DFT results

crystal, case, method, remark, result
clean W(110), "reaction [C2H6N]* + WF6 → F* + [C2H6N]WF5 at a full inhibitor layer of bis(dimethylamino)dimethylsilane (bound by SiMe2(NMe2)2 → SiC4H12N* + C2H6N*; 1.3 per nm²), supercell area 1.48 nm², p_gas = 10 Pa", transition-state theory on rev-vdW-DF2//r2SCAN+rVV10, not checked against measurements; a lower path may exist; an unconfirmed saddle; other bonds change too; with estimated vibrations, "activation energy for reaction out of the adsorbed state from the Arrhenius equation at 400 °C 0.31 eV; log k (base 10, k in s⁻¹) for the surface reaction from the adsorbed state at 400 °C 10.9; log10 of the reverse rate constant in s⁻¹ at 400 °C 10.7; log10 γ (γ = reaction probability per collision) at 400 °C -3.3"
"AlN(0001), with NH2 on three in four of the top Al atoms and NH3 on the rest, carrying the product of Ru(PhEt)(Et-chd) → Ru(PhEt)* + Et-chd", "reaction Ru(PhEt)* + H2 → Ru(H2)* + PhEt (with the co-reactant's H-H bond parted), supercell area 1.00 nm², p_gas = 10 Pa", transition-state theory on rev-vdW-DF2//r2SCAN+rVV10, not checked against measurements; a higher saddle may lie on the way; a lower path may exist; includes a rearrangement of the surface; the polar slab has an unscreened field; the precursor's own reaction is doubtful, "activation energy for reaction out of the adsorbed state from the Arrhenius equation at 250 °C 0.94 eV; log k (base 10, k in s⁻¹) for the surface reaction from the adsorbed state at 250 °C 2.5"